Calculated properties

amorphous Ga-Zn-O with Ga:Zn = 1:5, Zn atom (bonded to 5 O; 2.27 Å from the defect) at interstitial H (charge -1; as a hydroxyl; nearest metals Zn at 2.3 Å, Zn at 2.3 Å, Zn at 2.4 Å, Zn at 2.4 Å and Zn at 2.5 Å) by LAK on r2SCAN geometries (remark: such values missed their lab check; a learned potential made the glass; it may ionize in a larger cell; metals trap two of the electrons, and in HSE06 such forms are almost never as stable as charge +1; includes a lasting rearrangement of the glass) → C_Q (e²qQ/h) of ⁶⁷Zn 17.0 MHz
amorphous In-Zn oxide (In:Zn = 1:2), Zn atom (bonded to 4 O; 2.65 Å from the defect) at interstitial H (charge -1; as a hydroxyl; nearest metals Zn at 2.5 Å, Zn at 2.6 Å, Zn at 2.7 Å, Zn at 2.8 Å and Zn at 2.9 Å) by HSE06 on r2SCAN geometries (remark: such values missed their lab check; a learned potential made the glass; it may ionize in a larger cell; metals trap two of the electrons, and in HSE06 such forms are almost never as stable as charge +1; includes a lasting rearrangement of the glass) → C_Q (e²qQ/h) of ⁶⁷Zn 27.1 MHz
amorphous In-Ga-Zn oxide (In:Ga:Zn = 2:1:3), Zn atom (bonded to 4 O; 3.69 Å from the defect) at interstitial H (charge -1; as H on metal; nearest metals In at 1.9 Å, In at 2.5 Å, In at 2.5 Å, Zn at 2.5 Å and Ga at 2.7 Å) by r²SCAN (remark: such values missed their lab check; a learned potential made the glass; usually not the lowest form at this charge; the sign means little, as η is near 1) → C_Q (e²qQ/h) of ⁶⁷Zn -22.2 MHz, η (EFG) 0.92
amorphous indium gallium zinc oxide with an atomic ratio of In:Ga:Zn = 1:1:4, Zn atom (bonded to 4 O; 3.46 Å from the defect) at an O vacancy holding one H (charge +1; as H on metal; the missing O was bonded to 1 In and 2 Zn; nearest metals Zn at 1.7 Å, Zn at 1.7 Å, Zn at 2.8 Å, In at 3.0 Å and In at 3.3 Å) by r²SCAN (remark: such values missed their lab check; a learned potential made the glass; includes a lasting rearrangement of the glass; the sign means little, as η is near 1) → C_Q (e²qQ/h) of ⁶⁷Zn -11.9 MHz, η (EFG) 0.94
amorphous In-Ga-Zn oxide (In:Ga:Zn = 1:3:2), Zn atom (bonded to 3 O; 3.23 Å from the defect) at interstitial H (charge -1; as a hydroxyl; nearest metals Ga at 2.4 Å, Ga at 2.7 Å, Ga at 2.7 Å, Zn at 2.7 Å and Zn at 2.7 Å) by r²SCAN (remark: such values missed their lab check; a learned potential made the glass; metals trap two of the electrons, and in HSE06 such forms are almost never as stable as charge +1; includes a lasting rearrangement of the glass) → C_Q (e²qQ/h) of ⁶⁷Zn 49.2 MHz, η (EFG) 0.70
amorphous In-Zn-O with In:Zn = 1:3, Zn atom (bonded to 4 O at 1.97 to 2.03 Å), defect-free quenched configuration #6 by LAK on r2SCAN geometries (remark: such values missed their lab check; a learned potential made the glass) → C_Q (e²qQ/h) of ⁶⁷Zn 15.6 MHz
amorphous indium gallium zinc oxide with an atomic ratio of In:Ga:Zn = 1:2:1, Zn atom (neighbours O at 1.94, 2.00 and 2.13 Å; H at 1.54 Å; nearest metal Zn at 2.83 Å; 1.54 Å from the defect) at an O vacancy with one H 3.9 Å away (charge -1; as H on metal; the missing O was bonded to 2 Ga and 1 Zn; the metals nearest to the vacant site are Ga at 1.3 Å, Ga at 2.1 Å, In at 2.1 Å, Ga at 3.3 Å and Ga at 3.4 Å) by r²SCAN (remark: such values missed their lab check; a learned potential made the glass; metals trap two of the electrons, and in HSE06 such forms are almost never as stable as charge +1; the sign means little, as η is near 1) → C_Q (e²qQ/h) of ⁶⁷Zn -27.3 MHz, η (EFG) 0.99
amorphous indium gallium zinc oxide with an atomic ratio of In:Ga:Zn = 1:3:6, Zn atom (bonded to 5 O; 2.47 Å from the defect) at interstitial H (charge +1; as a hydroxyl; nearest metals Zn at 2.4 Å, Zn at 2.4 Å, Zn at 2.5 Å, In at 2.8 Å and Ga at 2.8 Å) by LAK on r2SCAN geometries (remark: such values missed their lab check; a learned potential made the glass; includes a lasting rearrangement of the glass) → C_Q (e²qQ/h) of ⁶⁷Zn 22.0 MHz
amorphous Ga-Zn-O with Ga:Zn = 1:1, Zn atom (bonded to 3 O and 1 H; to 4 O without the defect; 1.82 Å from the defect) at an O vacancy holding two H (charge 0; as two H on metals; the missing O was bonded to 1 Ga and 2 Zn; nearest metals Ga at 1.8 Å, Zn at 2.0 Å, Zn at 2.1 Å, Zn at 2.8 Å and Zn at 3.7 Å) by LAK on r2SCAN geometries (remark: such values missed their lab check; a learned potential made the glass) → C_Q (e²qQ/h) of ⁶⁷Zn -23.0 MHz
amorphous indium gallium zinc oxide with an atomic ratio of In:Ga:Zn = 5:1:6, Zn atom (bonded to 5 O; 3.71 Å from the defect) at an O vacancy with one H 3.2 Å away (charge -1; as H on metal; the missing O was bonded to 1 In, 1 Ga and 1 Zn; the metals nearest to the vacant site are In at 1.7 Å, In at 2.0 Å, In at 2.3 Å, Zn at 2.3 Å and Zn at 3.7 Å) by HSE06 on r2SCAN geometries (remark: such values missed their lab check; a learned potential made the glass; the structure isn't a minimum in HSE06; metals trap two of the electrons, and in HSE06 such forms are almost never as stable as charge +1) → C_Q (e²qQ/h) of ⁶⁷Zn -13.8 MHz
amorphous Ga-Zn-O with Ga:Zn = 1:2, Zn atom (bonded to 5 O; to 4 O without the defect; 3.91 Å from the defect) at interstitial H (charge -1; as H on metal; nearest metals Ga at 1.5 Å, Ga at 2.6 Å, Zn at 2.9 Å, Zn at 3.0 Å and Ga at 3.1 Å) by r²SCAN (remark: such values missed their lab check; a learned potential made the glass; usually not the lowest form at this charge; includes a lasting rearrangement of the glass) → C_Q (e²qQ/h) of ⁶⁷Zn 11.8 MHz, η (EFG) 0.19
amorphous In-Zn-O with In:Zn = 5:1, Zn atom (bonded to 4 O at 1.93 to 2.05 Å), defect-free quenched configuration #7 by LAK on r2SCAN geometries (remark: such values missed their lab check; a learned potential made the glass; the sign means little, as η is near 1) → C_Q (e²qQ/h) of ⁶⁷Zn 23.6 MHz
amorphous In-Zn-O with In:Zn = 1:5, Zn atom (bonded to 3 O and 1 H; to 4 O without the defect; 1.89 Å from the defect) at an O vacancy holding two H (charge +2; as one H on metal and a hydroxyl; the missing O was bonded to 4 Zn; nearest metals Zn at 1.7 Å, Zn at 2.0 Å, Zn at 2.2 Å, Zn at 2.6 Å and In at 3.1 Å) by r²SCAN (remark: such values missed their lab check; a learned potential made the glass; includes a lasting rearrangement of the glass) → C_Q (e²qQ/h) of ⁶⁷Zn 27.2 MHz, η (EFG) 0.54